Ti$_{3}$AlC$_{2}$ MAX phase (-1.5% strain applied along the [0001] axis) was studied in DFT (PBEsol), where its D(E) averaged from about 0.4 eV below to about 0.4 eV above E$_{F}$ equals 0.310 states/eV per atom, its elastic strain energy equals 2.651 meV atom⁻¹ and its applied uniaxial stress (σ > 0 for tension) equals -4.405 GPa.
A 2D sheet of TaS$_{2}$ was studied in DFT-LDA, where its D(E) averaged from about 0.2 eV below to about 0.2 eV above E$_{F}$ equals 0.737 states/eV per atom and its average two-dimensional elastic modulus E$_{2D}$ equals 110.7 N/m.
ZnTlGe [P6$_{3}$mc, no. 186] was studied in PET-MAD-S 1.6 (machine-learned potential), where its elastic constant C$_{44}$ equals 1.92 GPa.
Within DFT (PBE), Ba$_{2}$BiTaO$_{6}$ [Pmm2, no. 25] (remark: doubtful) is found to have a directional harmonic mean hole mass ⟨1/m$_{h}$*⟩⁻¹ of 1.125 mₑ.
Within DFT (PBE), Ti [P6/mmm, no. 191] is found to have a mass density of 4.634 g/cm3, an avg. NN distance r$_{NN}$ of 2.707 Å, a lattice constant a of 4.581 Å, a unit-cell edge length c of 2.832 Å and a shortest interatomic distance involving Ti of 2.645 Å. Experiment gives it a = 4.625, c = 2.813 Å (ω, hexagonal, 298 K). Experiment gives Ti (P63/mmc) a density of 4.5 g/cm³ (wire).
Within DFT (PBE), Ca2CrO4 [I4/mmm] (+3% biaxial strain in the (001) plane, other dimensions held) is found to have a net magnetic moment μ of 0.29 μB per atom.
Within PBE0@PBE, ordered MoS$_{0.5}$SeTe$_{0.5}$ [P3m1, no. 156] is found to have a calculated minimum direct band gap of 1.989 eV.
Li2BiNbO6 [R-3] was studied in HSEsol, where its calculated minimum direct band gap equals 2.799 eV.
Within DFT (PBEsol), cubic VN (in the VO lattice) is found to have an avg. NN distance r$_{NN}$ of 2.065 Å and a mean N-site bond distance (CN = 6) of 2.065 Å.
Within r2SCAN meta-GGA, Ta$_{3}$WC$_{4}$ [Pmmm, no. 47] is found to have a D(E) averaged from about 0.2 eV below to about 0.2 eV above E$_{F}$ of 0.343 states/eV per atom.
CaTaNb$_{2}$O$_{6}$ [Amm2, no. 38] was studied in DFT (PBE) (remark: doubtful), where its D(E) averaged from about 0.2 eV below to about 0.2 eV above E$_{F}$ equals 0.290 states/eV per atom.
Within DFT (PBE), ZnSiN$_{2}$ [R-3m, no. 166] (-3% (0001) biaxial strain) is found to have a mean atomic volume of 8.4 Å³/atom.
ordered Sc$_{0.75}$In$_{0.125}$Al$_{0.125}$N [Pmmm, no. 47] (+0.75% strain applied along the [100] axis) was studied in DFT (PBE), where its calculated band gap equals 0.50 eV.
Within PBE+D3, orthorhombic tridymite (SiO$_{2}$) [C222$_{1}$, no. 20] (remark: doubtful) is found to have a directional harmonic mean hole mass ⟨1/m$_{h}$*⟩⁻¹ of 2.424 mₑ.
Within DFT (PBEsol), a 2D sheet of ordered WTe$_{0.75}$S$_{1.25}$ (-0.75% equibiaxial in-plane strain) is found to have an avg. NN distance r$_{NN}$ of 2.483 Å, a thickness excluding van der Waals radii of 3.489 Å, a shortest W–neighbor distance in the first coordination shell of 2.368 Å and a maximum distance from W to its first-shell neighbors of 2.816 Å.
NaAgLi$_{2}$H$_{8}$N$_{4}$ [C2, no. 5] (uniaxial strain ∥ [001]: +3.6%, transverse dimensions constant) was studied in vdW-DF2, where its electron band mass equals 0.56 mₑ.
CaAl$_{2}$ZrO$_{6}$ [R32, no. 155] was studied in rigid-ion Morse (force field) (remark: without LO-TO splitting), where its highest-frequency Γ mode without LO–TO splitting equals 931 1/cm.
GeSi$_{3}$C$_{3}$Sn [Pm, no. 6] (P = 7.5 GPa) was studied in DFT-LDA, where its D(E) averaged from about 0.2 eV below to about 0.2 eV above E$_{F}$ equals 0.109 states/eV per atom.
ZrSiO$_{4}$ [Cmmm, no. 65] was studied in GW (G₀W₀@LDA), where its calculated minimum direct band gap equals 3.390 eV.
ordered In$_{0.75}$Ga$_{0.25}$Se$_{0.75}$S$_{0.25}$ [P3m1, no. 156] (+3% (0001) biaxial strain) was studied in DFT-LDA, where its elastic strain energy equals 11.50 meV atom⁻¹ and its half-trace of the in-plane stress tensor (compression negative) equals 2.245 GPa.
ordered InSe$_{0.5}$S$_{0.5}$ [R3m, no. 160] was studied in PBE+D3(BJ), where its K$_{0}$ equals 29 GPa.
SbGaPAs [Pmm2] was studied in DFT (PBE), where its ΔE$_{f}$ equals 0.10 eV per atom.
ordered HgTe$_{0.5}$S$_{0.5}$ [P4/mmm, no. 123] (P = 1 GPa) was studied in PET-OMat-S (machine-learned potential), where its mean atomic volume equals 25.3 Å³/atom.
Within PBE+D3(BJ), ordered W$_{0.25}$Mo$_{0.75}$S$_{2}$ [P-6m2, no. 187] ((0001) biaxial strain, ε$_{∥}$ = +1%, ε$_{⊥}$ = 0) is found to have a calculated minimum direct band gap of 1.462 eV.